{"formula": "single Co atom adsorbed at a close-packed step of Nb(110)", "xc": "transition-state theory on PBEsol", "remark": "the same calculation in r2SCAN+rVV10 missed its lab check on barriers; functionals disagree on its spin", "rate per path of hopping along the step's foot (25 °C) [s⁻¹]": 140000, "rate per path of hopping along the step's foot (100 °C) [s⁻¹]": 4e+06, "rate per path of hopping along the step's foot (250 °C) [s⁻¹]": 1.8e+08, "rate per path of hopping along the step's foot (400 °C) [s⁻¹]": 1.5e+09}